Calculated properties

- amorphous Al2O3 on amorphous InGaZnO4, Al atom (bonded to 4 O at 1.68 to 1.87 Å; 3.0 Å from the defect's centre; 1.9 Å into the amorphous Al2O3 from the interface) at an O vacancy with added S (charge +6; 0.9 Å into the amorphous InGaZnO4 from the interface) in a stack: HSE06 ΔSCF (remark: atoms' shifts narrowly missed their lab check; one small model of the interface; includes a wider rearrangement of the stack; an unsure alignment; atoms move off their sites; the frozen core made Al's shifts 12% off in test molecules) core-level Al 2p binding-energy shift (relative to the same atom without the defect) 1.38 eV
- monoclinic-phase HfO2(-111) without adsorbates, one impact of a neutral 50 eV Xe atom, incident along the normal, on a line that passes 0.80 Å from O 1.2 Å below the top and 1.59 Å from Hf 1.2 Å below the top, slab at 0 K, at the moment of the greatest force on the projectile: r2SCAN meta-GGA (remark: not checked against measurements; one trajectory, not a mean) potential energy (relative to the slab at rest and the projectile far away) 19.58 eV
- amorphous indium gallium zinc oxide with an atomic ratio of In:Ga:Zn = 5:1:3, O atom (bonded to 3 In and 1 Zn; 2.70 Å from the defect) at an O vacancy holding one H (charge -1; as H on metal; the missing O was bonded to 3 In and 1 Zn; nearest metals In at 1.6 Å, In at 2.0 Å, Zn at 2.1 Å, In at 2.7 Å and In at 3.4 Å): HSE06 on r2SCAN geometries (remark: such values missed their lab check; a learned potential made the glass; it may ionize in a larger cell; metals trap two of the electrons, and in HSE06 such forms are almost never as stable as charge +1; the sign means little, as η is near 1) quadrupole coupling C_Q of ¹⁷O 2.77 MHz
- Cu(acac)2* → Cu(acac)* + acac* step on θ-phase CuAl2(001), Al-terminated, bearing 1.6 adsorbed CH3CH(CH2)CH3 per nm², 1.83 nm² cell, acac: acetylacetonate: optB88-vdW//rev-vdW-DF2 (remark: the same calculation in rev-vdW-DF2 missed its lab check on clean surfaces' barriers; the surface itself rearranges; counts from the reactant's rearranged layer) energy of the transition state relative to the gas-phase reactant -5.36 eV
- Ruddlesden-Popper-type Sr4Hf3O10, (001) film at +2% biaxial strain, space group P21/c, the ideal Ruddlesden-Popper cell's axes a ≤ b: DFT-LDA (remark: not checked against measurements; the Ruddlesden-Popper cell can't hold tilts that may lower it) lattice constant a 4.125 Å, lattice constant b 4.125 Å, lattice constant c 28.209 Å, volume per formula unit 239.94 Å³, mean bond angle at the anions that join octahedra 158.4 degrees, largest deviation of a cell angle from 90° 0.3 degrees
- reaction HfH(cyclo[CCHCHCHCH])Cp(NH)Cl* → HfH(cyclo[CCHCHCHCH])(NH)Cl* + (Cp)* on Hf/N-terminated HfN(100): rev-vdW-DF2 Hf-C distance in the transition state (breaking bond) 2.80 Å, magnitude of the transition state's imaginary frequency (rigid slab) 54 cm-1, net Bader charge on the adsorbate in the transition state -2.14 e, zero-point correction to the forward barrier -0.10 eV
- W-N cleavage by F⁻(aq) in WO2(OH)-NHWO2OH (oxidized W nitride surface, cluster model), 3 further explicit waters, etchant at 1 mol/L, a path on which the metal first binds the new group: r2SCAN-D4/SMD//B3LYP-D4 (remark: this method missed its lab check; the change with temperature is unreliable; the metal has fewer neighbors than in many solids, so may react far more easily than its film; the metal may hold too few waters; ωB97M-V's barriers on metals are below measured ones; forms with a further bridge, which can be much lower, were left out) log10 of the Eyring rate per bond in s⁻¹ (80 °C, 1 mol/L of etchant) 9.6
- 4H-SiC [P63mc], Be replacing C (BeC), 4H polytype, charge +3, spin 1/2, on the quasi-cubic site of C, about C1 symmetry, nucleus: Be with 3 C at 1.83 to 1.84 Å and 6 Si at 2.24 to 2.37 Å, part of the defect, 3.9 Å from the atom with the most spin: HSE06 hybrid DFT isotropic ⁹Be hyperfine coupling a -12.6 MHz, axial ⁹Be hyperfine coupling b (A∥ = a + 2b) -1.73 MHz, quadrupole coupling eQVzz/h of ⁹Be -0.25 MHz, net spin on the atom (in its Voronoi cell) 0.101 electrons, net s spin on the atom (in its PAW sphere) 0.009 electrons, net p spin on the atom (in its PAW sphere) 0.034 electrons